Simulation summary

## GaHfF7 (space group C2/m)
DFT-r2SCAN results
E_form: -3.5 eV/atom

## Zr3ReIn2 (space group #123)
DFT-PBEsol results
E_form: -0.3 eV/atom

## Na4RhH4 (space group #87)
r²SCAN+rVV10 results
E_form: -0.3 eV/atom

## NdEr2O3Br3 (space group #164)
DFT-r2SCAN results
E_form: -3.2 eV/atom

## Li3CoAl2 (space group #164)
DFT-PBE results
E_form: -0.2 eV/atom

## barium aluminum tantalate (space group #225)
DFT-r2SCAN results
E_form: -3.3 eV/atom

## ScCoGe (space group #189)
DFT-r2SCAN results
E_form: -0.7 eV/atom

## In4Sn (space group P-3m1)
r²SCAN+rVV10 results
E_form: 0.0 eV/atom

## LiI3 (space group P-62c)
r²SCAN+D4 results
E_form: -0.6 eV/atom

## Zr2Pd2GaBi (space group #115)
DFT-r2SCAN results
E_form: -0.7 eV/atom

## Nb2GeH2 (space group I4/mmm)
DFT-PBE results
E_form: -0.2 eV/atom

## Li2SnGeS4 (space group #5)
r²SCAN+rVV10 results
E_form: -0.9 eV/atom

## KTl2TaS4 (space group #121)
r²SCAN+rVV10 results
E_form: -1.0 eV/atom

## In3AlTeSe5 (space group #6)
r²SCAN+rVV10 results
E_form: -0.7 eV/atom

## CsSeO2F (space group #11)
r²SCAN+rVV10 results
E_form: -1.7 eV/atom

## TeO2 (space group Pbcn)
r²SCAN+rVV10 results
E_form: -1.1 eV/atom
measured: TeO2 (P41212): formation enthalpy = -77.1 kcal/mol (298 K)